Task: estimate the SevenNet-l3i5 (machine-learned potential) result for hexagonal ordered MnS0.5Se0.5 (space group #187) (+2% uniaxial strain parallel to [1-100]) (remark: doubtful: it relaxed to a cell whose proportions differ from the given one's by over 8%).
Answer: energy relative to the unstrained cell 2.194 meV/atom and uniaxial stress, positive in tension 1.978 GPa

Task: estimate the DFT-PBE result for Al6ScInN8 (space group R-3m) (+1% biaxial strain in the (0001) plane).
Answer: energy relative to the unstrained cell 3.247 meV/atom and mean in-plane stress, positive in tension 5.649 GPa

Q: What does SevenNet-0 (machine-learned potential) give for CoPd2NiGe4 (space group Pm) (-0.75% uniaxial strain along [001]) (remark: doubtful: it relaxed to a cell whose proportions differ from the given one's by over 8%)?
A: The energy relative to the unstrained cell is 0.157 meV/atom and the uniaxial stress, positive in tension is -0.445 GPa.

Q: What does DFT-PBE give for rhombohedral ordered Si0.5Sn0.5 (space group #160) ((0001) in-plane biaxial strain of -0.5%) (remark: doubtful)?
A: The energy relative to the unstrained cell is 0.547 meV/atom.

Task: estimate the SevenNet-0+D3(BJ) (machine-learned potential) result for cubic O4SiTi (space group #216) ((001) in-plane biaxial strain of +1.5%).
Answer: energy relative to the unstrained cell 2.297 meV/atom and mean in-plane stress, positive in tension 1.184 GPa

Q: What does PET-MAD-S 1.6+D3(BJ) (machine-learned potential) give for trigonal I3Sb ((0001) in-plane biaxial strain of +3%)?
A: The energy relative to the unstrained cell is 5.878 meV/atom and the mean in-plane stress, positive in tension is 0.712 GPa.

Q: What does PET-OMat-S (machine-learned potential) give for monoclinic ordered Hf0.25Ti0.75N (space group #12) ((001) in-plane biaxial strain of +4.5%)?
A: The energy relative to the unstrained cell is 57.44 meV/atom and the mean in-plane stress, positive in tension is 19.03 GPa.

Task: estimate the PET-OMAD-S (machine-learned potential) result for SnSi5Ge6 (space group Cm) (-2.4% uniaxial strain along [100]).
Answer: energy relative to the unstrained cell 5.041 meV/atom and uniaxial stress, positive in tension -2.965 GPa

Task: estimate the GFN1-xTB (tight binding) result for wurtzite CSi ((0001) in-plane biaxial strain of -2%).
Answer: energy relative to the unstrained cell 14.39 meV/atom and mean in-plane stress, positive in tension -10.49 GPa

Q: What does PET-OMat-S (machine-learned potential) give for rhombohedral ordered Sn0.5Ge0.125Si0.375 (space group #160) ((0001) in-plane biaxial strain of +1%)?
A: The energy relative to the unstrained cell is 1.176 meV/atom and the mean in-plane stress, positive in tension is 0.670 GPa.

Task: estimate the PET-OMat-S (machine-learned potential) result for wurtzite AlSb (space group P63mc) (-1% biaxial strain in the (10-10) plane).
Answer: energy relative to the unstrained cell 1.842 meV/atom and mean in-plane stress, positive in tension -0.999 GPa

Q: What does SevenNet-l3i5 (machine-learned potential) give for rhombohedral ordered In0.5Ga0.5As0.75Sb0.25 (space group #160) (+1.5% uniaxial strain parallel to [0001])?
A: The energy relative to the unstrained cell is 1.343 meV/atom and the uniaxial stress, positive in tension is 1.028 GPa.

Task: estimate the PET-OMat-S (machine-learned potential) result for sinoite (N2OSi2) (-2% uniaxial strain parallel to [100]).
Answer: energy relative to the unstrained cell 4.270 meV/atom and uniaxial stress, positive in tension -5.387 GPa

Task: estimate the DFT-PBE result for monoclinic Al8C3Si3 (space group #8) ((001) in-plane biaxial strain of -2%) (remark: doubtful).
Answer: energy relative to the unstrained cell 7.980 meV/atom

Q: What does DFT-PBEsol give for rhombohedral ordered AgTa0.5Nb0.5O3 (space group #146) ((0001) in-plane biaxial strain of -1.5%)?
A: The energy relative to the unstrained cell is 4.351 meV/atom and the mean in-plane stress, positive in tension is -3.820 GPa.

Q: What does MACE-MPA-0 (machine-learned potential) give for monoclinic Cr3N5TaV (space group #8) (+3.6% uniaxial strain parallel to [010])?
A: The energy relative to the unstrained cell is 11.15 meV/atom and the uniaxial stress, positive in tension is 10.81 GPa.